Simulation summary

At the PET-OMAD-S (machine-learned potential) level, PdPt3As8 (R-3) shows a heat of formation of -0.48 eV per atom.

At the r²SCAN+rVV10 level, a two-dimensional (2D) nanosheet of 1T-chromium ditelluride (1 ML) (remark: doubtful: it includes the strain energy of another functional's geometry) shows a heat of formation of -0.24 eV per atom.